Compound; Symmetry; Theory; Remark; Result
Ca3BSbO3; P63/mmc; PBEsol; -; "elastic constant C13 28.65 GPa; elastic constant C33 103.1 GPa; elastic constant C44 35.43 GPa; Poisson's ratio (Hill average) 0.227; longitudinal speed of sound in a polycrystal 5.939 km/s; transverse speed of sound in a polycrystal 3.529 km/s"
tetragonal ZnCu2I4; I-42m; LDA; -; "elastic constant C13 22.97 GPa; elastic constant C33 39.10 GPa; elastic constant C44 20.13 GPa; Poisson's ratio (Hill average) 0.287; longitudinal speed of sound in a polycrystal 2.879 km/s; transverse speed of sound in a polycrystal 1.573 km/s"
hexagonal Al3P2As; P6_3mc; PBEsol; -; "elastic constant C13 42.25 GPa; elastic constant C33 163.7 GPa; elastic constant C44 34.12 GPa; Poisson's ratio (Hill average) 0.280; Vickers hardness (empirical estimate) 6.347 GPa; longitudinal speed of sound in a polycrystal 6.964 km/s"
trigonal ZrAl2PbO6; P-3m1; PBEsol; -; "elastic constant C13 141.5 GPa; elastic constant C33 321.0 GPa; elastic constant C44 79.66 GPa; Poisson's ratio (Hill average) 0.337; longitudinal speed of sound in a polycrystal 6.279 km/s; transverse speed of sound in a polycrystal 3.114 km/s"
tetragonal Sn2Cr; I4/mmm; PBEsol; -; "elastic constant C13 87.35 GPa; elastic constant C33 152.1 GPa; elastic constant C44 84.41 GPa; Poisson's ratio (Hill average) 0.261; longitudinal speed of sound in a polycrystal 4.795 km/s; transverse speed of sound in a polycrystal 2.729 km/s"
tetragonal GaTiSc2O; P4/mmm; PBEsol; -; "elastic constant C13 87.15 GPa; elastic constant C33 268.0 GPa; elastic constant C44 63.05 GPa; largest spin moment on one atom 0.074 μB; Poisson's ratio (Hill average) 0.272; longitudinal speed of sound in a polycrystal 6.660 km/s"
rhombohedral GaCo2La; R-3m; HSE06; -; "elastic constant C13 24.49 GPa; elastic constant C33 125.7 GPa; elastic constant C44 12.45 GPa; largest spin moment on one atom 2.017 μB; Poisson's ratio (Hill average) 0.300; longitudinal speed of sound in a polycrystal 4.160 km/s"
FeGa2Te4; P-42m; PBEsol; not the ground state; "elastic constant C13 26.95 GPa; elastic constant C33 51.05 GPa; elastic constant C44 24.45 GPa; largest spin moment on one atom 3.071 μB; Poisson's ratio (Hill average) 0.281; longitudinal speed of sound in a polycrystal 3.243 km/s"
YScInAl; P4mm; PBEsol; -; "elastic constant C13 65.01 GPa; elastic constant C33 86.67 GPa; elastic constant C44 64.60 GPa; Poisson's ratio (Hill average) 0.307"
FePdAl2; P4/mmm; PBEsol; -; "elastic constant C13 127.4 GPa; elastic constant C33 289.5 GPa; elastic constant C44 113.6 GPa; Poisson's ratio (Hill average) 0.265; longitudinal speed of sound in a polycrystal 6.708 km/s; transverse speed of sound in a polycrystal 3.792 km/s"
rhombohedral Zn4Mg4S5Se3; R3m; PBEsol; -; "elastic constant C13 39.85 GPa; elastic constant C33 111.0 GPa; elastic constant C44 16.28 GPa; Poisson's ratio (Hill average) 0.342; longitudinal speed of sound in a polycrystal 5.039 km/s; transverse speed of sound in a polycrystal 2.469 km/s"
CoPdSn2; P-3m1; PBEsol; -; "elastic constant C13 98.62 GPa; elastic constant C33 218.8 GPa; elastic constant C44 84.64 GPa; Drude plasma energy (mean over directions) 6.012 eV; Drude plasma energy (in the basal plane) 6.836 eV; Drude plasma energy (along c) 3.870 eV"
tetragonal AgRuNb2; P4/mmm; PBEsol; -; "elastic constant C13 173.0 GPa; elastic constant C33 319.1 GPa; elastic constant C44 119.5 GPa; Poisson's ratio (Hill average) 0.331; longitudinal speed of sound in a polycrystal 5.589 km/s; transverse speed of sound in a polycrystal 2.807 km/s"
hexagonal Cu2Sr; P6/mmm; LDA; -; "elastic constant C13 38.77 GPa; elastic constant C33 73.93 GPa; elastic constant C44 31.23 GPa; Poisson's ratio (Hill average) 0.298; longitudinal speed of sound in a polycrystal 4.138 km/s; transverse speed of sound in a polycrystal 2.221 km/s"
rhombohedral Bi2BeCs4; R-3m; PBEsol; -; "elastic constant C13 4.83 GPa; elastic constant C33 26.94 GPa; elastic constant C44 3.23 GPa; Poisson's ratio (Hill average) 0.318; longitudinal speed of sound in a polycrystal 1.921 km/s; transverse speed of sound in a polycrystal 0.992 km/s"
rhombohedral VTlF6; R-3m; rVV10; -; "elastic constant C13 9.84 GPa; elastic constant C33 48.65 GPa; elastic constant C44 3.86 GPa; Poisson's ratio (Hill average) 0.337; longitudinal speed of sound in a polycrystal 2.761 km/s; transverse speed of sound in a polycrystal 1.368 km/s"
Ru2GeAl; P4/mmm; PBEsol; -; "elastic constant C13 145.3 GPa; elastic constant C33 387.4 GPa; elastic constant C44 79.18 GPa; Drude plasma energy (mean over directions) 6.600 eV; Drude plasma energy (in the basal plane) 6.756 eV; Drude plasma energy (along c) 6.277 eV"
rhombohedral SnIn2ZnO6; R3; PBEsol; -; "elastic constant C13 101.4 GPa; elastic constant C33 206.6 GPa; elastic constant C44 49.31 GPa; Poisson's ratio (Hill average) 0.339; longitudinal speed of sound in a polycrystal 5.789 km/s; transverse speed of sound in a polycrystal 2.860 km/s"
tetragonal AlGaScN3; I4mm; PBEsol; -; "elastic constant C13 159.5 GPa; elastic constant C33 377.6 GPa; elastic constant C44 196.2 GPa; Poisson's ratio (Hill average) 0.216; longitudinal speed of sound in a polycrystal 9.107 km/s; transverse speed of sound in a polycrystal 5.484 km/s"
trigonal CdLiKO2; P3m1; PBEsol; -; "elastic constant C13 44.16 GPa; elastic constant C33 118.1 GPa; elastic constant C44 35.10 GPa; Poisson's ratio (Hill average) 0.279; longitudinal speed of sound in a polycrystal 4.928 km/s; transverse speed of sound in a polycrystal 2.728 km/s"
tetragonal Al2Ca3O6; I4/mmm; vdW-DF2; -; "elastic constant C13 60.82 GPa; elastic constant C33 247.2 GPa; elastic constant C44 71.47 GPa; Poisson's ratio (Hill average) 0.295"
rhombohedral Al8As5Sb3; R3m; PBEsol; -; "elastic constant C13 34.05 GPa; elastic constant C33 125.6 GPa; elastic constant C44 30.06 GPa; Poisson's ratio (Hill average) 0.270; Vickers hardness (empirical estimate) 5.202 GPa; longitudinal speed of sound in a polycrystal 5.262 km/s"
tetragonal RbLi2PS4; I-42m; SOGGA; -; "elastic constant C13 17.76 GPa; elastic constant C33 40.62 GPa; elastic constant C44 11.64 GPa; Poisson's ratio (Hill average) 0.290; longitudinal speed of sound in a polycrystal 4.537 km/s; transverse speed of sound in a polycrystal 2.466 km/s"
NaGeCl3; R3c; PBEsol; -; "elastic constant C13 4.43 GPa; elastic constant C33 9.58 GPa; elastic constant C44 5.77 GPa; Poisson's ratio (Hill average) 0.259; longitudinal speed of sound in a polycrystal 2.351 km/s; transverse speed of sound in a polycrystal 1.341 km/s"
rhombohedral AlIn3ScN5; R3m; PBEsol; -; "elastic constant C13 92.28 GPa; elastic constant C33 277.3 GPa; elastic constant C44 43.14 GPa; Poisson's ratio (Hill average) 0.337; longitudinal speed of sound in a polycrystal 6.213 km/s; transverse speed of sound in a polycrystal 3.083 km/s"
rhombohedral MgSrSe2; R-3m; PBEsol; -; "elastic constant C13 35.32 GPa; elastic constant C33 93.68 GPa; elastic constant C44 34.93 GPa; Poisson's ratio (Hill average) 0.263; longitudinal speed of sound in a polycrystal 4.563 km/s; transverse speed of sound in a polycrystal 2.588 km/s"
trigonal SnZr2S5Se; P3m1; rVV10; -; "elastic constant C13 12.96 GPa; elastic constant C33 39.69 GPa; elastic constant C44 9.78 GPa; Poisson's ratio (Hill average) 0.250"
tetragonal ScAgS2; P-4m2; BEEF-vdW; -; "elastic constant C13 44.02 GPa; elastic constant C33 54.68 GPa; elastic constant C44 10.92 GPa; Poisson's ratio (Hill average) 0.407; longitudinal speed of sound in a polycrystal 4.210 km/s; transverse speed of sound in a polycrystal 1.664 km/s"
tetragonal Al2ZnTa; P4/mmm; PBEsol; -; "elastic constant C13 87.95 GPa; elastic constant C33 229.8 GPa; elastic constant C44 87.35 GPa; Drude plasma energy (mean over directions) 6.108 eV; Drude plasma energy (in the basal plane) 6.047 eV; Drude plasma energy (along c) 6.227 eV"
trigonal SiBiS3; P-31m; LDA; -; "elastic constant C13 12.69 GPa; elastic constant C33 34.86 GPa; elastic constant C44 8.53 GPa; Poisson's ratio (Hill average) 0.302"
SrInGa; P3m1; HSE06; doubtful: it relaxed to a cell whose proportions differ from the given one's by over 8%; "elastic constant C13 18.50 GPa; elastic constant C33 44.02 GPa; elastic constant C44 22.01 GPa; Poisson's ratio (Hill average) 0.213; longitudinal speed of sound in a polycrystal 3.795 km/s; transverse speed of sound in a polycrystal 2.292 km/s"
rhombohedral YCaSbS; R3m; PBEsol; -; "elastic constant C13 40.61 GPa; elastic constant C33 93.46 GPa; elastic constant C44 48.60 GPa; Poisson's ratio (Hill average) 0.244; longitudinal speed of sound in a polycrystal 4.715 km/s; transverse speed of sound in a polycrystal 2.741 km/s"